First-principles data

| crystal | system | theory | remark | result |
|---|---|---|---|---|
| amorphous In-Ga-Zn oxide (In:Ga:Zn = 1:2:1) | O atom (neighbours Ga at 1.81 Å (which has 4 O), Zn at 1.83 Å (3 O), Zn at 1.96 Å (4 O); 2.87 Å from the defect) at an O vacancy (charge +2; the missing O was bonded to 1 In, 1 Ga and 1 Zn; nearest metals Zn at 2.4 Å, Ga at 2.8 Å, In at 2.9 Å, Ga at 3.1 Å and Ga at 3.2 Å), 1 eV broadening, energy scale calibrated to ZnO's measured peak | LAK with a full core hole on r²SCAN geometries | such values missed their lab check; a learned potential made the glass | onset of the O K-edge absorption (where the cross-section reaches 0.25 Mb) 531.80 eV; centroid of the O K-edge absorption (over 528 to 548 eV) 538.33 eV; peak energy of the O K-edge absorption (1st of 3 peaks) 534.9 eV; peak energy of the O K-edge absorption (2nd of 3 peaks) 538.4 eV; peak energy of the O K-edge absorption (3rd of 3 peaks) 543.9 eV |
| a-Al2O3-coated a-InGaZnO4 | Al atom (bonded to 3 O at 1.68 to 1.74 Å and 1 S at 2.21 Å; bonded to the added S; 2.2 Å into the amorphous Al2O3 from the interface) at an O vacancy with added S (charge 0; 0.3 Å into the amorphous Al2O3 from the interface) in a stack | HSE06 ΔSCF | atoms' shifts narrowly missed their lab check; one small model of the interface; includes a wider rearrangement of the stack; the frozen core made Al's shifts 12% off in test molecules | core-level Al 2p binding-energy shift (relative to the same atom without the defect) -0.32 eV |
| aqueous oxidation of the Ge-Ge bond of GeH3-GeH3 (a cluster model of germanium) by H2O2 with NH3 | concerted oxidation pathway, 3 extra explicit waters, 1 mol L⁻¹ pre-associated etchant | ωB97M-V/SMD//B3LYP-D4 | this method missed its lab check; ωB97M-V's barriers for Ge and SiGe are far above those from measured etch rates | Gibbs energy barrier at 25 °C (largest rise from the reactants or any minimum reached first) 147.1 kJ/mol; log10 of the Eyring rate per bond in s⁻¹ (25 °C, 1 mol/L of preassociated etchant) -13.0 |
| wurtzite AlN alloyed with Ca and Ti at 16.7% and 16.7% of the cation sites, respectively | uniform switching path through layered-hexagonal, (0001) film, ε_biax = -3%, one quasirandom Al32Ca8Ti8N48 cell | r²SCAN+rVV10 | - | mean travel of the anions relative to the cations 1.292 Å; effective charge of an anion over its travel -2.92 e |